HfZrSn2Se8, sheet
functional: DFT (PBEsol)
remark: doubtful: the cell and its end members may not have kept one structure
energy of mixing from Hf3ZrSe8 and ZrSn3Se8 as such sheets: 22.52 meV/atom